[r²SCAN] Ti2TaC (P63/mmc), at 20 GPa: change in volume = -9.102 %
[r²SCAN+rVV10] C10H24N2NiO6 (C2, no. 5), at 3 GPa (remark: doubtful: two programs disagree under rVV10): change in volume = -14.59 %
[HSE06+D3] germanium tetrabromide (I-42m, no. 121), at 3 GPa: change in volume = -25.67 %
[HSE06+D3] Cl4 Ga1 Hg1 (P-1, no. 2), at 1 GPa (remark: doubtful: two programs disagree under rev-vdW-DF2): change in volume = -9.354 %
[r²SCAN] Mo1 Ni3 Pt4 (I4/mmm, no. 139), at 4.5 GPa: change in volume = -1.663 %
[PBEsol] L10 FeNi (P4/mmm, no. 123), at 4 GPa: change in volume = -1.837 %
[r²SCAN] Cu1 Mg1 S1 Te1 (P4/mmm, no. 123), at 4.5 GPa: change in volume = -5.558 %
[PBEsol] Cr1 N5 V1 W3 (R3m, no. 160), at 1.5 GPa (remark: not the ground state): change in volume = -0.424 %
[r²SCAN] Ag1 Al4 Co3 (P4/mmm, no. 123), at 6 GPa: change in volume = -3.513 %
[r²SCAN+D3(BJ)] C4H8I4Sn (P-421c), at 3 GPa: change in volume = -14.80 %
[r²SCAN] La2 Pd2 Tl1 (P4/mbm, no. 127), at 4.5 GPa: change in volume = -5.234 %
[HSE06] germanium carbide (P3m1, no. 156), at 2 GPa: change in volume = -0.993 %
[r²SCAN+D3(BJ)] S2 Se6 Sn3 Ta1 (P3m1, no. 156), at 4.5 GPa: change in volume = -9.523 %
[r²SCAN] C1 Y3 (R-3m, no. 166), at 1.5 GPa: change in volume = -2.569 %
[rev-vdW-DF2] Mg1 O6 Sn5 (P4mm, no. 99), at 3 GPa: change in volume = -9.052 %
[PBEsol] Ni1 Ti1 (P31m, no. 157), at 4 GPa: change in volume = -2.266 %